cubic lithium hexafluoroantimonate in Fm-3m / SevenNet-l3i5 (machine-learned potential) / longitudinal sound velocity v$_{l}$ (polycrystalline) 3.931 km s⁻¹ / polycrystalline transverse sound velocity 2.146 km s⁻¹ / θ$_{D}$^el 284.2 K
cubic MgNbNi$_{2}$ in Fm-3m / PET-OMat-S (machine-learned potential) / longitudinal sound velocity v$_{l}$ (polycrystalline) 5.636 km s⁻¹ / polycrystalline transverse sound velocity 2.850 km s⁻¹ / θ$_{D}$^el 393.1 K
tetragonal FePt$_{4}$Zn in P4/mmm / r2SCAN / longitudinal sound velocity v$_{l}$ (polycrystalline) 4.329 km s⁻¹ / polycrystalline transverse sound velocity 2.069 km s⁻¹ / θ$_{D}$^el 284.4 K
cubic Cs$_{2}$RbAgF$_{6}$ in Fm-3m / SevenNet-0 (machine-learned potential) (remark: doubtful: the cell is unstable against strain in DFT) / longitudinal sound velocity v$_{l}$ (polycrystalline) 2.906 km s⁻¹ / polycrystalline transverse sound velocity 1.301 km s⁻¹ / θ$_{D}$^el 155.4 K
B2 cobalt monosilicide / LDA (remark: doubtful: the cell is unstable against strain in DFT) / longitudinal sound velocity v$_{l}$ (polycrystalline) 6.316 km s⁻¹ / polycrystalline transverse sound velocity 2.086 km s⁻¹ / θ$_{D}$^el 326.0 K [experiment: CoSi (P213): Debye temperature 510 K (calorimetric)]
fluorite-type nickel disilicide / SevenNet-0 (machine-learned potential) / longitudinal sound velocity v$_{l}$ (polycrystalline) 6.138 km s⁻¹ / polycrystalline transverse sound velocity 2.177 km s⁻¹ / θ$_{D}$^el 310.1 K
cubic Mg$_{2}$NiAg in Fm-3m / MACE-MPA-0 (machine-learned potential) / longitudinal sound velocity v$_{l}$ (polycrystalline) 4.231 km s⁻¹ / polycrystalline transverse sound velocity 1.991 km s⁻¹ / θ$_{D}$^el 262.7 K
orthorhombic Cu$_{2}$MnHfS$_{4}$ in Fmm2 / r2SCAN / longitudinal sound velocity v$_{l}$ (polycrystalline) 4.465 km s⁻¹ / polycrystalline transverse sound velocity 1.942 km s⁻¹ / θ$_{D}$^el 239.8 K
MgMo5Te8 in F-43m / MACE-MPA-0 (machine-learned potential) / longitudinal sound velocity v$_{l}$ (polycrystalline) 3.771 km s⁻¹ / polycrystalline transverse sound velocity 1.408 km s⁻¹ / θ$_{D}$^el 158.5 K
cubic TiCu$_{5}$ in F-43m / PET-OMAD-S (machine-learned potential) / longitudinal sound velocity v$_{l}$ (polycrystalline) 5.526 km s⁻¹ / polycrystalline transverse sound velocity 3.013 km s⁻¹ / θ$_{D}$^el 433.3 K
tetragonal Fe$_{2}$Ir$_{4}$GaAl in P4/mmm / LDA / longitudinal sound velocity v$_{l}$ (polycrystalline) 5.089 km s⁻¹ / polycrystalline transverse sound velocity 2.519 km s⁻¹ / θ$_{D}$^el 357.7 K
cubic Nb$_{4}$Ti$_{4}$Ru$_{4}$Al$_{3}$Ga in P-43m / PET-OMat-S (machine-learned potential) / longitudinal sound velocity v$_{l}$ (polycrystalline) 5.768 km s⁻¹ / polycrystalline transverse sound velocity 2.823 km s⁻¹ / θ$_{D}$^el 376.4 K